Calculations on FrAsS3 [Immm] with r²SCAN+rVV10 yield an average Bader charge of Fr of 0.84 e, an average Bader charge of As of 1.16 e and an average Bader charge of S of -0.67 e.
With r2SCAN meta-GGA, we obtain for Al2CuNiLa [P4/nmm] a D(E_F) of 0.84 per eV per atom.
Calculations on PdIr4V5 [P4/mmm] with r2SCAN meta-GGA yield a nearest-neighbour bond length d(V–Ir) of 2.65 angstrom and a d_NN(Pd–Pd) of 2.73 angstrom.
With r2SCAN meta-GGA, we obtain for IrRhScSi2 [I-4m2] a shear elastic modulus of 95.2 GPa, a Young's modulus (Y) of 244 GPa, a Poisson ratio of 0.28, a D_calc of 8.49 g cm⁻³, a bulk modulus B of 188 GPa and an A^U of 0.30.
Calculations on strontium aluminum fluoride [P2_12_12_1] with r²SCAN shifted to the HSE06 gap yield a static index of refraction (electronic only) of 1.44, a high-frequency relative permittivity of 2.07, a refractive index at a wavelength of 589 nm of 1.44, a birefringence Δn at long wavelengths of 0.005, a birefringence Δn at 589 nm of 0.005 and a V-number of 130.
With r2SCAN meta-GGA, we obtain for Ba2Au3In4Bi [P-4m2] a ħω_p of 3.26 eV, a v_F,rms of 5.44 ×10⁵ m/s, a product of electrical resistivity ρ and carrier mean free path λ of 26.9 ×10⁻¹⁶ Ω m², a plasma frequency along the direction where it is lowest of 1.82 eV, a maximum plasma energy ħω_p of 3.78 eV and a figure of merit ρλ along the optimal transport axis of 20.5 ×10⁻¹⁶ Ω m².
Calculations on Sr4SiP4 [P4_2/nmc] with r²SCAN+rVV10 yield a nearest-neighbour bond length d(Si–P) of 2.29 angstrom and a nearest-neighbour bond length d(Sr–P) of 3.10 angstrom.
With r²SCAN shifted to the HSE06 gap + SOC, we obtain for TlI [Cmcm] a n_a(589 nm) of 2.93, a n (E ∥ b, λ = 589 nm) of 3.01 and a refractive index along the c axis at 589 nm of 3.12. Measurements on it find a refractive index of 2.72 (at 650 nm, 298 K) and a refractive index of 2.78 (at 550 nm).